- InAl3P3As (space group Pmm2), neutral P-on-In antisite, 32-atom cell: r²SCAN+D4 calculated largest energy gap near the Fermi level 0.659 eV